DFT-r2SCAN run on ScRu₂ (Fd3̄m, no. 227) finished: net magnetization = 0.10 μB per atom
DFT-r2SCAN run on CaLa2CoSn (P4/mmm) (remark: metallic, and in good metals electrons carry most of the heat) finished: Pugh's ductility index (B/G) = 1.67, vl = 3.89 km/s, vt = 2.25 km/s, Debye velocity = 2.50 km/s, θD = 243 K, κ_min = 0.50 W/(m K)
r2SCAN+rVV10 run on C₁₄H₁₀Br₂CuN₄ (P2₁/c, no. 14) finished: mean Bader effective charge QB of Cu = 0.97 e, mean Bader effective charge QB of C = 0.14 e, mean Bader effective charge QB of N = -0.70 e, mean Bader effective charge QB of H = 0.10 e, mean Bader effective charge QB of Br = -0.57 e
DFT-r2SCAN run on Co₂PtSi₂ (P4/mbm, no. 127) finished: elastic modulus c11 = 382 GPa, elastic modulus c12 = 200 GPa, elastic modulus c13 = 148 GPa, elastic modulus c33 = 376 GPa, elastic modulus c44 = 75.6 GPa, elastic modulus c66 = 93.4 GPa
DFT-r2SCAN run on La4In3Sn (I4/mmm) (remark: elastically unstable) finished: volumetric mass density = 6.83 g/cm^3
DFT-r2SCAN run on La₂Pd₃Ge₄Si (P4̄m2, no. 115) finished: volumetric mass density = 7.79 g/cm^3
r2SCAN+rVV10 run on TaTe₅ (Cmcm, no. 63) finished: plasma frequency ωp = 3.32 eV, root-mean-square Fermi velocity = 5.43 ×10⁵ m/s, electrical resistivity times electron MFP = 30.8 ×10⁻¹⁶ Ω m², plasma frequency along the direction where it is lowest = 0.76 eV, ωp,max = 4.48 eV, figure of merit ρλ along the optimal transport axis = 20.1 ×10⁻¹⁶ Ω m²
DFT-r2SCAN run on RbY₂CuS₄ (Cmcm, no. 63) finished: Pugh's ductility index (B/G) = 1.68, vl = 5.09 km/s, vt = 2.93 km/s, Debye velocity = 3.25 km/s, θD = 339 K, κ_min = 0.74 W/(m K)
r2SCAN+rVV10 shifted to the HSE06 gap run on Na₃CdIn₃Br₈ (R3̄m, no. 166) finished: n(0) = 2.00, electronic part of the relative permittivity (εel) = 3.98, refractive index at 589 nm = 2.09, optical anisotropy Δn in the long-wavelength limit = 0.080, optical birefringence at 589 nm = 0.086, Abbe number Vd = 15
r2SCAN+rVV10 run on SnSbAsSe (R3m) finished: distance between the nearest antimony and arsenic atoms = 2.67 Å, distance between the nearest tin and selenium atoms = 2.71 Å
DFT-HSE06 run on CaPd2F11 (I4/mcm) finished: calculated E_gap = 0.13 eV
DFT-r2SCAN run on Sc5Pd2Ga5 (Immm) finished: E_f = -0.75 eV per atom
DFT-r2SCAN run on CaRh₄In₆ (I4̄2m, no. 121) finished: distance between the nearest rhodium and indium atoms = 2.60 Å, distance between the nearest calcium and rhodium atoms = 3.29 Å
r2SCAN+U run on TlFeOsO₆ (P312, no. 149) finished: E_f = -1.19 eV per atom
DFT-r2SCAN run on Zr2NiAs2 (P63/mmc) finished: number of electrons in occupied 4d states per Zr atom = 3.2, mean energy of the filled zirconium 4d states measured from the Fermi level = -3.12 eV, number of electrons in occupied 3d states per Ni atom = 8.9, mean energy of the filled nickel 3d states measured from the Fermi level = -2.48 eV, number of electrons in occupied 4s states per As atom = 1.5, mean energy of the filled arsenic 4s states measured from the Fermi level = -12.37 eV
DFT-r2SCAN run on CoSi (Pnma, no. 62) finished: average volume per atom = 11.5 Å³ per atom
DFT-HSE06 run on CsBi₃Se₅ (Pnma, no. 62) finished: calculated E_gap = 1.49 eV
DFT-r2SCAN run on InGaMoO₆ (P4₂nm, no. 102) finished: shear elastic modulus = 82.7 GPa, elastic modulus = 218 GPa, Poisson's ratio = 0.32, volumetric mass density = 6.16 g/cm^3, inverse volume compressibility = 200 GPa, universal elastic anisotropy index = 1.4
DFT-r2SCAN run on Pt₆AgAuB₂ (P6/mmm, no. 191) (remark: elastically unstable) finished: elastic modulus c11 = 289 GPa, elastic modulus c12 = 186 GPa, elastic modulus c13 = 122 GPa, elastic modulus c33 = 466 GPa, elastic modulus c44 = -7.7 GPa
DFT-r2SCAN run on ScMgNiRu (F4̄3m, no. 216) finished: E_f = -0.28 eV per atom
DFT-r2SCAN run on β-SrGe(PO₄)₂ finished: Pugh's ductility index (B/G) = 1.45, vl = 6.50 km/s, vt = 3.90 km/s, Debye velocity = 4.31 km/s, θD = 558 K, κ_min = 1.5 W/(m K)
DFT-r2SCAN run on NaTlOsF6 (P312) finished: effective DOS Nv (T = 300 K) = 1.4e+21 cm^-3, energy separation to the next valence band of the same spin = 2.68 eV, absolute VBM↑–VBM↓ separation = 0.61 eV
r2SCAN+U run on Mn3CrSn2(PO4)6 (P1) finished: effective mass of electrons at an angle of 5° to [011̄] = 4.0 m_0, electron effective mass in a direction tilted 5 degrees from the a axis = 6.9 m_0
r2SCAN+U run on Ba₂FeReO₆ (I4/mmm, no. 139) finished: reflectance trough wavelength = 740 nm, reflectivity at the bottom of the spectral dip = 8 %